* (100)-oriented Al<sub>3</sub>P<sub>2</sub>As surface in Pmn2<sub>1</sub>, no. 31, thickness t = 7.9 Å: PBE specific surface energy 0.8 J m-2
* ordered Mg<sub>0.5</sub>Zn<sub>0.5</sub>O in Amm2, no. 38, neutral oxygen interstitial (O<sub>i</sub>), 32-atom supercell at -0.5% equibiaxial strain parallel to (10-10), pure elements as reservoirs: MACE-MPA-0 (machine-learned potential) formation energy 1.5 eV
* In<sub>2</sub>GaSb<sub>3</sub> in I-4m2, no. 119: PBE a 4.596 angstrom, lattice parameter c 19.49 angstrom, volumetric mass density 5.362 g/cm3, mean nearest-neighbour distance 2.794 angstrom, shortest interatomic distance 2.736 angstrom
* HfSSe in P-3m1, no. 164: HSE06 calculated largest E<sub>g</sub> near the Fermi energy 1.013 eV, calculated energy gap between occupied and unoccupied states 1.013 eV
* ordered Al<sub>0.75</sub>In<sub>0.25</sub>N in Pm-3m, no. 221, carbon at the nitrogen position (C<sub>N</sub>) (next to 6 Al), x_C = 12.5%: LDA (remark: doubtful: the moment doesn't fit the electron count, so bands are partly filled on this k-mesh) calculated largest E<sub>g</sub> near the Fermi energy 2.189 eV, calculated energy gap between occupied and unoccupied states 0.000 eV
* SnPb<sub>2</sub>SiGe<sub>4</sub> in Amm2, no. 38: PBE DOS near E<sub>F</sub> (about ±0.4 eV) 0.163 states/eV per atom, largest normal-mode wavenumber at the simulation cell's Brillouin-zone center 313.0 cm-1, E<sub>mix</sub> (ref. SnSi<sub>3</sub>Ge<sub>4</sub> and SnPb<sub>3</sub>Ge<sub>4</sub>, both Amm2) 38.42 meV per atom
* Si2WGeO8 in I-42m: PET-OMAD-S (machine-learned potential) (remark: doubtful: it includes the strain energy of another functional's geometry) E<sub>mix</sub> (ref. SiGeO<sub>4</sub> and SiWO<sub>4</sub>, both P-4m2) 21.38 meV per atom
* In8Se5S3 in Cm: PET-OMAD-S+D3(BJ) (machine-learned potential) cell volume per atom 26 Å3/atom
* Ti2SiGe in Pmmm, neutral Ge vacancy, 32-atom cell: PBE DOS near E<sub>F</sub> (about ±0.4 eV) 0.696 states/eV per atom
* Ta2WReS8 in Pmm2, neutral Ta vacancy (site 2 of 2), 24-atom cell, from the pure elements: LDA (remark: doubtful: it includes the strain energy of another functional's geometry) formation energy 7.5 eV
* AlIn5P6 in P31m: PBE direction-averaged hole mass m<sub>h</sub> (harmonic mean) 0.194 m₀, E<sub>mix</sub> (ref. InP and AlP, both P63mc) 3.777 meV per atom
* Ta2WMo2 in Fmmm: PBEsol a 3.185 angstrom, b 4.556 angstrom, lattice parameter c 22.37 angstrom, volumetric mass density 15.10 g/cm3, mean nearest-neighbour distance 2.724 angstrom, shortest interatomic distance 2.667 angstrom